Formula & Symmetry & Case & Method & Remark & Result \\
\hline
KMg2BO3Cl2 & R32 & - & SevenNet-l3i5+D3(BJ) (machine-learned potential) & - & Hill shear modulus 12.23 GPa; E$_{Hill}$ 31.93 GPa; elastic constant C$_{11}$ 82.48 GPa; elastic constant C$_{12}$ 31.16 GPa; elastic constant C$_{13}$ 14.85 GPa; elastic constant C$_{33}$ 21.31 GPa \\
LaYO3 & P-3m1 & +1% uniaxial strain along [0001] & DFT (r2SCAN) & - & V/N 15.0 Å3/atom \\
hexagonal Zn$_{2}$AuGe & P6$_{3}$/mmc & - & DFT (r2SCAN) & - & E$_{form}$ 0.16 eV/atom \\
hexagonal PbMn$_{3}$ & P6$_{3}$/mmc & - & DFT-PBEsol & - & lowest zone-center optical phonon frequency (negative if imaginary) 23.34 cm-1 \\
cubic NiCu$_{3}$Ru$_{4}$P$_{4}$ & P$\bar{4}$3m & on the lattice of Ru4NiPd3P4 & BEEF-vdW & doubtful & mean density of states in a window of roughly ±0.4 eV centred on E$_{F}$ 0.487 states/eV per atom \\
tetragonal Pt$_{4}$CuIr & I422 & - & rSCAN & - & mean density of states in a window of roughly ±0.2 eV centred on E$_{F}$ 1.125 states/eV per atom \\
tetragonal In$_{4}$MgAgLa & P4/mmm & - & DFT-PBEsol & without LO-TO splitting & highest phonon wavenumber at q = 0 (without LO–TO splitting) 201 cm-1 \\
hexagonal CuScSi & P6$_{3}$/mmc & -0.8% biaxial strain in the (0001) plane & PET-MAD-S 1.6 (machine-learned potential) & - & lowest zone-center optical phonon frequency (negative if imaginary) -112.1 cm-1 \\